First-principles data

Formula & Case & Functional & Remark & Result \\
\hline
Mo(110), with half a layer of O in threefold hollows (2×1) & C atom (bonded to 3 H and C; one of 2 alike) of intact adsorbed iPrOH, coverage 0.89 per nm² & RPBE ΔSCF on r2SCAN+rVV10 geometries & not checked against measurements; the hole is probably overscreened in this small cell & core-level C 1s binding-energy shift (relative to C bonded to 3 H and C in gaseous iPrOH, a mean over 2 such atoms, after adding the adsorbate-free surface's work function) -0.23 eV \\
OH-functionalized 4H-SiC(0001) with one group per top-layer Si atom & band of the Si-O stretch of O bonded to Hf and Si (one mode per cell) at the reacting site after the step O-H* + Hf(NMe2)4 → O-Hf(NMe2)3* + HNMe2, cell covering 1.0 square nanometres & r2SCAN+rVV10 & not checked against measurements; an idealized termination; the product may have lower forms & per-cell infrared absorption intensity for light polarized normal to the surface 57 km/mol \\
the gas-phase ion-pair formation e⁻ + NiCp(OH) → Ni(OH)⁺ + Cp⁻ + e⁻ & - & CCSD(T)//ωB97X-D3(BJ) & not checked against measurements & thermochemical onset at 0 K 10.46 eV \\
transition state 4 for H3PO4-mediated Si-N bond scission in SiF3-NHSiF3, a cluster model of SiN_x, in aqueous solution & 3 further explicit waters, etchant at 1 mol/L, associative path; at this point: Si-N breaks and H transfer & B3LYP-D4/C-PCM & - & Si–N(leaving group) distance 3.286 angstrom; magnitude of the imaginary vibrational frequency 39 cm⁻¹ \\